{"formula": "the reaction Rh(Me-amd)* + O* → Rh(CH3NC(CH3)NCH2)* + OH* on Rh(111)", "case": "Me-amd: N,N'-dimethylacetamidinate", "xc": "rev-vdW-DF2", "remark": "this method puts whole depositions too far uphill", "reaction energy at infinite separation of the adsorbed species [eV]": -0.08}
{"formula": "reaction Al(CH3CH(CH2)CH3)3Cl* + ScCp2* → Sc(CH3CH(CH2)CH3)Cp2* + Al(CH3CH(CH2)CH3)2Cl* on Al/Sc-terminated Al3Sc(111)", "xc": "harmonic transition-state theory on rev-vdW-DF2", "remark": "this method missed its lab check on barriers", "lg(kf/s⁻¹) at 200 °C, site-normalised, unit coverages": -4.2, "lg(kf/s⁻¹) at 300 °C, site-normalised, unit coverages": -1.4, "lg(kf/s⁻¹) at 400 °C, site-normalised, unit coverages": 0.5}
{"formula": "gaseous WClBr⁻", "case": "sextet, anion of: bromochlorotungsten", "xc": "ωB97M-V//ωB97X-D3(BJ)", "remark": "a ground state's spin is unsure; the ion may have a lower form", "relative electronic energy of the quartet state (sextet = 0) [eV]": 0.00}
{"formula": "Ruddlesden-Popper Sr3Ti2O7 with 2 La for Sr and 2 Al for Ti in 2 formula units", "case": "lowest arrangement found, stress-free, space group Cmcm, the ideal Ruddlesden-Popper cell's axes a ≤ b, single domain at 0 K and fixed strain", "xc": "LDA", "remark": "the same calculation in r2SCAN+rVV10 missed its lab check", "mean static dielectric constant ε0": 27.4, "total (electronic + ionic) dielectric constant along a": 31.7, "static εr along b": 31.7, "static k value in the c direction": 18.8}
{"formula": "Ge(100)-(2×1), with one H on each dimer atom", "case": "reaction Ge-H* + MoO2Cl2 → Ge-MoO2Cl* + HCl (ligand exchange on a hydrogen-ended surface), 1.28 nm² cell", "xc": "HSE06-D3(BJ)//r²SCAN+rVV10 with a CCSD(T) cluster correction", "remark": "not checked against measurements", "activation barrier relative to the adsorbed state [eV]": 1.20, "Eb,rev referenced to the adsorbed products [eV]": 0.66, "effective energy barrier including the desorption step (largest climb from any state to any later state) [eV]": 1.20}
{"formula": "gas-phase reaction e + WCl3 → WCl2 + Cl⁺ + 2e", "xc": "B2GP-PLYP-D3(BJ)//ωB97X-D3(BJ)", "remark": "not checked against measurements; a ground state's spin is unsure", "thermochemical threshold at 0 K [eV]": 17.39}
{"formula": "the 180° domain wall on (10-10) in wurtzite MgSe", "case": "the zigzag inversion boundary IDB*", "xc": "r²SCAN+rVV10", "remark": "not checked against measurements; small changes of the gap are unreliable", "calculated band gap (of a single domain, on the supercell's k-mesh) [eV]": 3.33, "calculated band gap (with the walls, on the supercell's k-mesh) [eV]": 3.29, "valence-band offset relative to a single domain [eV]": 0.06, "CBM shift with respect to the single domain [eV]": 0.01}
{"formula": "bond scission of adsorbed Al(CH3)Br that gives Al(CH3)* and Br* on molybdenum (110)", "xc": "harmonic transition-state theory on RPBE//rev-vdW-DF2", "log10 of the reverse rate constant in s⁻¹ at 300 °C, per site at unit coverages": 9.1}
{"formula": "bulk crystalline AlN with a wurtzite lattice", "case": "stress-free", "xc": "r²SCAN+rVV10", "remark": "not checked against measurements", "spontaneous polarization normal to (0001) (counted from the layered hexagonal structure) [μC/cm²]": 135.2}
{"formula": "β-Si3N4 (0001) facet functionalized with NH2 at 6.0/nm² and NH at 6.0/nm²", "case": "Sn atom (in C6H18N3Sn; bonded to 3 N, and to N of the surface) of the adsorbed product of the step N-H* + Sn(NMe2)4 → N-Sn(NMe2)3* + HNMe2, coverage 0.67 per nm²", "xc": "HSE06 ΔSCF on r²SCAN+rVV10 geometries", "remark": "its lab check passed, but had no case like this; its calibration, in a metal, may not carry over; the product may have lower forms", "Sn 3d5/2 binding energy (referenced to the vacuum level of the adsorbate-free surface, calibrated to one measured line) [eV]": 490.72}
{"formula": "wurtzite ZnO doped with 8.33% Ca on the cation sites", "case": "(0001) film at -2% biaxial strain, one quasi-random Zn44Ca4O48 cell", "xc": "r²SCAN+rVV10", "remark": "not checked against measurements", "thickness coupling coefficient kt² [%]": 6.9}
{"formula": "the gas-phase dissociative ionization e⁻ + MnBr(CO)2 → MnBr(CO) + CO⁺ + 2 e⁻", "xc": "r²SCAN-D4//ωB97X-D3(BJ)", "remark": "not checked against measurements", "thermochemical threshold at 0 K [eV]": 14.71}
{"formula": "uncovered (111) face of CoSi2 with a terminal silicon–cobalt–silicon trilayer", "case": "surface Si atom (bonded to 3 Co and 2 Si, and to Cl and Mo of the adsorbate; 0.1 Å above the adsorbate-free surface's top heavy atom) beside intact adsorbed MoO2Cl2, coverage 0.91 per nm²", "xc": "r²SCAN+rVV10", "remark": "partly dissociated, with a bond stretched by over 18%", "minimum bond distance r_min(Si–Co) [Å]": 2.19, "max. Si-Co bond distance [Å]": 2.36, "shortest Si–Si bond [Å]": 2.58, "longest Si–Si bond [Å]": 2.59, "Si–Cl(ads) bond length [Å]": 2.15, "Si–Mo(ads) bond length [Å]": 2.57}
{"formula": "ferroelectric NbLiO3", "sg": "R3c", "case": "arsenic interstitial defect", "xc": "r²SCAN with HSE06 band edges", "remark": "a lower state may be missing; the guest may have taken a host atom's site; a further charge may be stable", "maximum stable charge state, q_max [e]": 5}
{"formula": "gas-phase reaction Be(OiPr)2 → BeH(OiPr) + Me2CO", "xc": "ωB97M(2)//PBE0-D3(BJ)", "remark": "not checked against measurements; the saddle lies below the separated products", "single-step barrier height in enthalpy at 298 K [kJ/mol]": 160.2}
{"formula": "OH adsorbed on fluorinated monoclinic HfO2(-111), with 18.3 F per nm²", "case": "coverage 0.76 per nm², intact", "xc": "rev-vdW-DF2//r²SCAN+rVV10", "remark": "not checked against measurements; the surface is metastable, as it has a lower form; a bond of the surface opens", "energy of adsorption, negative when adsorption is favorable [eV]": -1.20}
{"formula": "LiNbO3-type TaLiO3", "case": "molybdenum interstitial defect", "xc": "r²SCAN", "r_min(Mo–O), charge state q = 0 [Å]": 2.16}
{"formula": "HNEt2 adsorbed on Ru(0001), with a quarter layer of O in hcp hollows (2×2)", "case": "coverage 0.99 per nm², intact", "xc": "vdW-DF2", "shortest bond from adsorbate N to surface Ru [Å]": 2.47}
{"formula": "interstitially O-doped (011) twin boundary in MnP-type NiSi", "case": "1.51 solute atoms per nm²", "xc": "r²SCAN + Landauer transport", "remark": "this method missed its lab check on pure metals' clean boundaries; may not be converged", "RA_doped − RA_clean [fΩ m²]": -0.13, "specific resistance [fΩ m²]": 1.71, "⟨R⟩, average electron reflection probability [%]": 49.1, "Landauer conductance per unit area [×10¹⁵ S/m²]": 0.2868}
{"formula": "Si-I", "case": "cadmium at a substitutional site, charge 0, spin 1, about C3v symmetry, nucleus: Si with 3 Si at 2.33 Å and 1 Cd at 2.47 Å, 4.18 Å from the atom with the most spin", "xc": "HSE06", "remark": "the ground state is unsure", "N↑ − N↓ in the atom's Voronoi cell [electrons]": 0.007, "PAW-sphere s spin population of the atom [electrons]": -0.002, "d-orbital spin population in the atom's PAW sphere [electrons]": 0.003}
{"formula": "a-Ga2O3", "case": "O atom (bonded to 4 Ga; 3.60 Å from the defect) at interstitial H (charge -1; as H on metal; nearest metals Ga at 1.6 Å, Ga at 2.3 Å, Ga at 2.6 Å, Ga at 2.7 Å and Ga at 3.1 Å)", "xc": "r²SCAN", "remark": "not checked against measurements; a learned potential made the glass; usually not the lowest form at this charge; includes a lasting rearrangement of the glass; without the cell's charged background, about 0.2 eV higher per unit of positive charge; with the core hole its sign may differ", "initial-state chemical shift of the O 1s binding energy from its mean in the defect-free film [eV]": 0.00, "O 1s binding energy shift in the initial-state approximation, relative to the same atom without the defect [eV]": 0.02}
{"formula": "Pt2Si", "sg": "I4/mmm", "case": "0.2 at.% excess Pt", "xc": "r²SCAN + transition-state theory with r²SCAN vibrations", "remark": "this method missed its lab check on diffusion in compounds; a lower path may exist", "Arrhenius activation energy of the c-axis mass-transport diffusion coefficient of Si (not the tracer coefficient) at 300 °C [eV]": 3.12, "lg D of Si parallel to c at 100 °C, mass-transport diffusivity rather than tracer diffusivity, D in cm² s⁻¹": -43.9, "lg D of Si parallel to c at 300 °C, mass-transport diffusivity rather than tracer diffusivity, D in cm² s⁻¹": -29.1, "lg D of Si parallel to c at 400 °C, mass-transport diffusivity rather than tracer diffusivity, D in cm² s⁻¹": -25.1, "D0,c(Si), net-transport diffusivity, not tracer [cm²/s]": 0.02, "activation volume for net-transport (non-tracer) diffusion of Si along the c axis [atomic volumes]": 0.57}
{"formula": "gaseous SiCl2(SMe)", "case": "name: dichloro(methanethiolato)silicon", "xc": "ωB97M-V without VV10//ωB97X-D3(BJ)", "remark": "not checked against measurements", "isotropic static electronic polarizability [Å³]": 13.7}
{"formula": "gaseous MoO2", "xc": "PBE0-D3(BJ)", "dipole moment [D]": 4.49, "energy of the highest occupied molecular orbital [eV]": -6.67, "calculated ΔE_HOMO-LUMO [eV]": 3.11, "zero-point energy (ZPE) [kJ/mol]": 13.7, "standard molar entropy at 298 K [J/(mol K)]": 276, "harmonic ν̃ of the most intense IR band [cm^-1]": 961}
{"formula": "the gas-phase reaction ZnBr2 + HF → ZnFBr + HBr", "xc": "ωB97M(2)//PBE0-D3(BJ)", "remark": "not checked against measurements; the saddle lies below the separated products; the barrier from the reactants' complex may be much higher", "ΔH^‡ at 298 K for one step, referenced to isolated reactants [kJ/mol]": 50.9}
{"formula": "aqueous conversion of [Zn(C4H5O6)(H2O)4]⁺ (octahedral, singlet, ligand bound by 1 alcohol OH and 1 carboxyl O, protonated at alcohol O, carboxyl O and coordinated alcohol O) to [Zn(C4H5O6)(H2O)3]⁺ (trigonal bipyramidal, singlet, ligand bound by 1 alcohol OH and 1 carboxyl O, protonated at alcohol O, carboxyl O and coordinated alcohol O)", "case": "balanced by liquid water; ligand, in any protonation state: L-tartrate", "xc": "LC-ωPBE-D3(BJ)/SMD//B3LYP-D4 with no outer waters", "remark": "not checked against measurements", "standard Gibbs energy change at 25 °C [kJ/mol]": 14.8}
{"formula": "gas-phase reaction AlH2(SMe) → AlH + MeSH", "xc": "ωB97M(2)//PBE0-D3(BJ)", "remark": "not checked against measurements; the program warned about an electronic state", "single-step barrier height in enthalpy at 298 K [kJ/mol]": 272.8}
{"formula": "breaking of the Ge-Si bond in a cluster model of SiGe, Ge(SiH3)3-SiH3, on reaction with OH⁻ in the aqueous phase", "case": "3 further explicit waters, etchant at 1 mol/L, direct path with no adduct", "xc": "ωB97M-V/SMD//B3LYP-D4", "remark": "this method missed its lab check; in ωB97M-V/SMD it lies below a neighboring minimum, so is no barrier from that side", "G(TS1) − G(separated reactants) for Ge-O formation and Ge-Si cleavage at 25 °C [kJ/mol]": 115.9}
{"formula": "Cl/Ir(111) (fcc) with one Cl adatom per cell", "case": "102 Å² surface cell", "xc": "LAK + Boltzmann transport", "remark": "the same calculation in r2SCAN missed its lab check", "degree of diffuse electron scattering, 1 - p (0 when purely specular)": 0.667, "surface-scattering contribution to the resistivity–thickness product per surface, thick-film limit [μΩ cm nm]": 3.95, "defect cross-section for diffuse scattering [Å²]": 19.4, "added resistivity × thickness versus the clean surface, scaled to one defect per nm² [μΩ cm nm]": 1.15}
{"formula": "an O vacancy with added 2 H near the interface of amorphous Al2O3 on amorphous InGaZn4O7", "case": "0.7 Å into the amorphous Al2O3 from interface 1", "xc": "r²SCAN", "remark": "one site in one model; includes a wider rearrangement of the stack; not checked against measurements", "−ΔE for the capture of 2 free H atoms, with q = 0 before and after capture [eV]": 4.86}
{"formula": "gas-phase reaction Pt(CH2CHCH2)2 → PtH(CH2CHCH2) + CH2CCH2", "xc": "ωB97M(2)//PBE0-D3(BJ)", "remark": "not checked against measurements", "molar reaction enthalpy at 298 K [kJ/mol]": 287.2}
{"formula": "gas-phase dissociation AlH3(NCMe)⁺ → AlH3⁺ + MeCN", "case": "NCMe: acetonitrile", "xc": "ωB97M-V//ωB97X-D3(BJ)", "remark": "not checked against measurements", "dissociation energy D_0 [eV]": 2.74}